| Formula | Functional | Ru-C distance in the transition state (breaking bond) [Å] | Magnitude of the transition state's imaginary frequency (rigid slab) [cm-1] | Net Bader charge on the adsorbate in the transition state [e] | Zero-point correction to the forward barrier [eV] |
|---|---|---|---|---|---|
| Ru(CH2CHCCH2)(ads) → Ru(ads) + CH2CHCCH2(ads) on Ru(10-15) | rev-vdW-DF2 | 2.39 | 116 | -0.53 | -0.04 |